BEEF-vdW + harmonic transition-state theory on rescaled rev-vdW-DF2 geometries and vibrations predicts that inward diffusion of H at the Si-terminated PtSi(011) surface (axes b < a < c, 1.3 H atoms/nm², from its most stable site up to 2.37 Å deep to that 2.37 to 4.73 Å deep, no tunneling) (remark: not checked against measurements; a host atom moved far off its site; a lower route may have been missed) has a log₁₀[k(200 °C)/s⁻¹] of 4.7, a log₁₀[k(300 °C)/s⁻¹] of 6.2 and a log₁₀[k(400 °C)/s⁻¹] of 7.2.
r2SCAN+rVV10 predicts that the Mg_Ti–V_O defect complex at the 180° (100) domain wall in tetragonal PbTiO3 (with a and b clamped to SrTiO3, charge 0, defect at (0.5, 0.5, 0.5) and (0.5, 0, 0.5) of the non-polar parent's cell, one defect per 65 Å² of wall) (remark: not checked against measurements) has an energy of attraction between the defect and the domain wall (negative if they repel) of 0.469 eV and an absolute difference in defect energy between the two domains of 0.001 eV.
optB88-vdW//rev-vdW-DF2 gives the elementary step cyclo[C(C)CHCHCHCH]* → cyclo[C(C)CCHCHCH]* + H* on the Ru(0001) surface (remark: not checked against measurements) a reaction energy relative to isolated adsorbed species, without coadsorbate interactions of 0.33 eV.
LAK on r2SCAN geometries predicts that an In atom (bonded to 6 O at 2.11 to 2.30 Å) in amorphous InGaZnO4 (cooled at 3 K/ps) (defect-free, quenched sample 7) (remark: such values missed their lab check, which had only other elements; a learned potential made the glass; the sign means little, as η is near 1) has a ¹¹⁵In quadrupolar coupling constant C_Q of -191 MHz.
r2SCAN+rVV10 gives SiH2(NHtBu)2 adsorbed on bare monoclinic HfO2(-111) (coverage 0.76 per nm², intact) (remark: not checked against measurements; at best metastable, as a reacted form is lower in r2SCAN+rVV10) a ΔE_ads (negative means binding) of -2.51 eV.
PBE0-D3(BJ) predicts that the gas-phase reaction Zr(NMe2)3(OMe) → Zr(NMe2)3 + OMe (remark: not checked against measurements) has a bond dissociation energy at 298 K (as an enthalpy) of 456.9 kJ/mol and an entropy change of the reaction at 298 K and 1 bar of 153 J/(mol K).
LDA gives rutile TiO2 with 1 Be for Ti and 2 Ta for Ti in 16 formula units (lowest arrangement found, stress-free, space group Cm, the ideal rutile cell's axes a ≤ b, single domain at 0 K and fixed strain) (remark: the same calculation in r2SCAN+rVV10 missed its lab check; the rutile cell is partly reconstructed; the rutile cell can't hold a distortion that may lower it; the cell is polar, so this may be a frozen ferroelectric's response; undoped rutile TiO2 comes out much too soft) a ⟨εs⟩ of 125, an a-axis static dielectric constant of 94.6, an εb(0) of 108 and a static dielectric constant along c of 173.
ωB97M-V/SMD//B3LYP-D4 predicts that transition state 2 for aqueous-phase rupture of the Hf–O bond by F⁻ in a Hf(OH)3-OHf(OH)3 cluster representing HfO2 (no further explicit waters, etchant at 1 mol/L, a path on which the metal first binds the new group; at this point: H transfer) has a Wiberg bond index of the Hf–O bond to the leaving group of 0.55, a q_IAO(central Hf) of 1.86 e and an IAO-derived partial atomic charge on the O being displaced of -0.89 e.
transition-state theory on PBE0-D3(BJ) gives the gas-phase reaction Mo(NEtMe)4 → MoH(NEtMe)3 + MeN=CHMe (remark: not checked against measurements; the saddle lies below the separated products; a ground state's spin is unsure; the products need a change of spin) a log10(k∞/s⁻¹) at 200 °C of 0.7, a log10(k∞/s⁻¹) at 300 °C of 2.9 and a log10(k∞/s⁻¹) at 400 °C of 4.5.
transition-state theory on rev-vdW-DF2//r2SCAN+rVV10 gives the reaction Hf(NO3)4 → Hf(NO3)3* + NO3* on amorphous TiO2 with 4.1 OH per nm² (1.46 nm² cell, gas at 10 Pa) (remark: this method missed its lab check on sticking probabilities; a lower path may exist; one patch of a glass that a learned potential made; the product can fall back, so it assumes a further step that takes 1 s) a log10 of the net turnover frequency in s⁻¹ at 150 °C, neglecting competing reactions of -1.8, a log10 of the net turnover frequency in s⁻¹ at 250 °C, neglecting competing reactions of -4.4, a log10 of the net turnover frequency in s⁻¹ at 350 °C, neglecting competing reactions of -6.3 and a log10 of the net turnover frequency in s⁻¹ at 450 °C, neglecting competing reactions of -7.7.
transition-state theory on r2SCAN+rVV10 predicts that the reaction Si2H6(g) → SiH3* + SiH3* (dissociative adsorption) at the two atoms of one dimer (bare Si and bare Si) on otherwise H-covered Si0.75Ge0.25(001)-2×1, strained to the lattice of Si (−1.0%) (2.36 nm² cell) (remark: this method missed its lab check on barriers; one random arrangement of the alloy) has a log10 of the number of barrier crossings per second per free site from the gas at 1 Torr, 400 °C of 1.1, a log10 of the number of barrier crossings per second per free site from the gas at 1 Torr, 600 °C of 1.4, a log10 of the number of barrier crossings per second per free site from the gas at 1 Torr, 800 °C of 1.6, a log10 of the number of barrier crossings per second per free site from the gas at 1 Torr, 1000 °C of 1.8, a common logarithm of the rate constant in s⁻¹ for the adsorbed reactant to cross the barrier at 400 °C of 9.0 and a common logarithm of the rate constant in s⁻¹ for the adsorbed reactant to cross the barrier at 600 °C of 9.9.
transition-state theory on optB88-vdW//r2SCAN+rVV10 gives the reaction O-H* + MoCl5 → O-MoCl4* + HCl at a full inhibitor layer of trichloro(propyl)silane (bound by Si(nPr)Cl3 + H* → SiC3H7Cl2* + HCl; 2.7 per nm²), less one molecule per cell, on amorphous Al2O3 with 7.2 OH/nm² (1.11 nm² cell, gas at 10 Pa) (remark: not checked against measurements; one patch of a glass that a learned potential made; the slab has a lower form; with estimated vibrations) a log10 of the net turnover frequency in s⁻¹ at 250 °C, neglecting competing reactions of 2.1, a log10 of the net turnover frequency in s⁻¹ at 400 °C, neglecting competing reactions of 1.4 and a log10 of the net turnover frequency in s⁻¹ at 550 °C, neglecting competing reactions of 1.0.
optB88-vdW//rev-vdW-DF2 gives AlI2 adsorbed on Al/Ir-terminated IrAl(110) (remark: the same calculation in rev-vdW-DF2 missed its lab check; some starts fell apart, so it may be short-lived) a formation energy relative to Al(s), HI(g) and H2(g) of -4.34 eV.
PBEsol gives C54 titanium disilicide (Fddd, orthorhombic) (with a the shortest axis and c the longest) (remark: not checked against measurements) a squared Drude plasma frequency (ħω_p)² along a of 27.9 eV², a (ħω_p,b)² of 27.5 eV² and a ħ²ω_p² (Drude, E ∥ c) of 24.2 eV².
transition-state theory on RPBE//r2SCAN+rVV10 gives the etch step (*Ge)(*GeH)2GeF + HF(g) + NH3(g) → (*Ge)(*GeH)GeF2 + *GeH2 + NH3(g) (HF breaking the Ge-Ge chain bond, with NH3 as the proton's relay) on Ge(110), with one H on each top Ge atom (1.36 nm² cell) (remark: r2SCAN+rVV10 missed its lab check on barriers) a log10 of the rate constant in s⁻¹ for passage from the adsorbed state through the TS at 25 °C of -27.7, a log10 of the rate constant in s⁻¹ for passage from the adsorbed state through the TS at 250 °C of -10.6 and a log10 of the rate constant in s⁻¹ for passage from the adsorbed state through the TS at 600 °C of -1.4.
r2SCAN gives an O atom (bonded to 4 In; 2.75 Å from the defect) at interstitial H (charge -1; as H on metal; nearest metals In at 1.8 Å, In at 2.3 Å, In at 2.5 Å, In at 2.5 Å and In at 3.2 Å) in In2O3 in the amorphous state (remark: such values missed their lab check; a learned potential made the glass; usually not the lowest form at this charge) a ¹⁷O NMR quadrupolar coupling parameter C_Q of 4.76 MHz and an EFG tensor asymmetry of 0.07.
DD-r2SCAN gives interstitial C in wurtzite AlN (P63mc) (net spin 1 μB at charge -1 and 0 μB at charge -2, in a metastable form at charge -1) a (1-/2-) CTL above the VBM of 4.87 eV and a (1-/2-) CTL below the CBM of 1.78 eV.
r2SCAN+rVV10 predicts that ZrCl4/NiAl(110), clean surface (coverage 1.08 per nm², intact) has a deformation energy of the surface of 0.19 eV, a molecular deformation energy on adsorption of 2.59 eV, an interaction energy between the distorted adsorbate and distorted surface of -4.52 eV, an Ec^nl contribution to E_ads of -0.62 eV, a change in zero-point energy upon adsorption of 0.01 eV and an ω_max of the adsorbate (harmonic) of 323 1/cm.
BEEF-vdW on rescaled rev-vdW-DF2 geometries predicts that Ru in place of one Cu atom 1.0 Å below the Al-terminated θ-CuAl2(001) surface (remark: the same calculation in rev-vdW-DF2 missed its lab check on pure metals) has a substitutional formation energy E_form (Ru supplied by solid ruthenium, Cu removed to solid copper) of -1.17 eV and an energy change on moving the impurity to this site from an equivalent site 3.5 Å below the surface of -0.13 eV.
r2SCAN gives a substitutional sodium impurity at the carbon site in 4H-carborundum (on the 2b site with 4 Si neighbours at a mean 1.88 Å) (remark: the spin is unsure; this charge state isn't settled) a local magnetic moment on the Na atom in charge state +2, within its PAW sphere of 0.01 Bohr magnetons.
transition-state theory on rev-vdW-DF2//r2SCAN+rVV10 gives the reaction Zr(NMe2)4 → C8H23N4Zr* + H* (by C-H scission; Zr(NMe2)4 = tetrakis(dimethylamido)zirconium) at a full inhibitor layer of (dimethylamino)trimethylsilane (bound by SiMe3(NMe2) → SiC5H14N* + ½ H2; 2.0 per nm²) on bare W(110) (1.48 nm² cell, gas at 10 Pa) (remark: not checked against measurements; a product has no bond to the surface, and might desorb; an unconfirmed saddle; the inhibitors move aside, over an unknown barrier; with estimated vibrations) a log10 of the back-reaction rate constant in s⁻¹ at 250 °C of 12.7.
one-shot HSE06 on r2SCAN+rVV10 orbitals and geometries gives a slab model of the monoclinic Hf0.5Zr0.5O2 (-111) surface (P21/c, free-standing, 5 cation layers) (Hf and Zr in alternate planes, with 1 × (O added as a peroxide) on each face per 44 Å² cell) (remark: not checked against measurements) a surface formation energy (mean of both faces, relative to the crystal and free O2 at 0 K) of 1.22 J m⁻², an energy with respect to the bulk monoclinic (P21/c) phase and isolated O2 at 0 K of 334.3 meV per cation, a ΔE_rxn for bare film + O2 → surface peroxide, per O added (negative if exothermic) of 0.373 eV and a Δ(E_vac − E_VBM) relative to the bare film (bulk VBM, mean of the two faces) of 0.20 eV.
HSE06 gives a substitutional oxygen impurity at the nitrogen site in beta-trisilicon tetranitride (in its lowest form at each charge) (remark: a doubtful state; not checked against measurements) a ΔE^f (q = -1, EF = Ev, hydrostatic, ΔV/V0 = -1.5%) of 36 meV, a ΔE^f (q = -1, EF = Ev, hydrostatic, ΔV/V0 = +1.5%) of -50 meV, a change in defect formation energy at -2% biaxial strain in the (001) plane for charge state -1, with the Fermi level at the VBM of 163 meV, a change in defect formation energy at +2% biaxial strain in the (001) plane for charge state -1, with the Fermi level at the VBM of -299 meV, a strain-induced shift in formation energy for the lowest-energy defect orientation, uniaxial stress along [100], -1% strain, q = -1, EF = E_VBM of -35 meV and a strain-induced shift in formation energy for the lowest-energy defect orientation, uniaxial stress along [100], +1% strain, q = -1, EF = E_VBM of -70 meV.
r2SCAN on r2SCAN+rVV10 geometries predicts that the reaction Si-H + H2O → Si-OH + H2 of one molecule with one Si-H bond in a-SiCN:H with 21 at.% H (modeled as Si46N32C26H28) (mean over 3 typical bonds) (remark: barely checked against measurements; the glass is a bond-switching model; this glass's gap and easiest reactions may be those of defects; probably about 0.2 eV too low, to judge by coupled cluster on molecules; many such bonds gave no path) has an ETS (vs. free gas + empty glass) of 1.64 eV and an activation barrier ΔE‡ referenced to the molecule's most stable precursor state at the bond of 1.86 eV.